{"formula": "Y6Pt13Al4", "sg": "No. 229", "xc": "DFT-r2SCAN", "ρ [g/cm³]": 12.36, "energy above the convex hull of competing phases [meV per atom]": -32, "cohesive energy [eV atom⁻¹]": 6.19, "Fermi-level density of states [per eV per atom]": 0.27}
{"formula": "Sr2MnWO6", "sg": "P21/c", "observed": "Sr2MnWO6 (cubic, (NH4)3FeF6 type, Fm-3m): density = 6.59 g/cm³ (calculated from lattice constant)", "xc": "r2SCAN+U+rVV10", "ρ [g/cm³]": 6.60, "energy above the convex hull of competing phases [meV per atom]": -43}
{"formula": "La2NiRuO6", "sg": "No. 148", "xc": "r2SCAN+U", "ρ [g/cm³]": 7.25}
{"formula": "TbAu2Pb5", "sg": "No. 38", "xc": "DFT-r2SCAN", "ρ [g/cm³]": 11.53, "energy above the convex hull of competing phases [meV per atom]": 93, "Fermi-level density of states [per eV per atom]": 0.48}
{"formula": "V3CAs", "sg": "Cmcm", "xc": "DFT-r2SCAN", "ρ [g/cm³]": 6.65, "energy above the convex hull of competing phases [meV per atom]": 20, "cohesive energy [eV atom⁻¹]": 5.50, "Fermi-level density of states [per eV per atom]": 0.66}
{"formula": "MgBeSi2N4", "sg": "No. 31", "xc": "DFT-r2SCAN", "ρ [g/cm³]": 3.22, "energy above the convex hull of competing phases [meV per atom]": 64, "cohesive energy [eV atom⁻¹]": 5.57}
{"formula": "Ti8Sb", "sg": "P63/mmc", "xc": "DFT-r2SCAN", "ρ [g/cm³]": 5.24, "energy above the convex hull of competing phases [meV per atom]": 84, "cohesive energy [eV atom⁻¹]": 4.56, "Fermi-level density of states [per eV per atom]": 0.70}
{"formula": "LiTbPd6", "sg": "Fm-3m", "xc": "DFT-r2SCAN", "ρ [g/cm³]": 10.44, "energy above the convex hull of competing phases [meV per atom]": 73, "Fermi-level density of states [per eV per atom]": 0.76}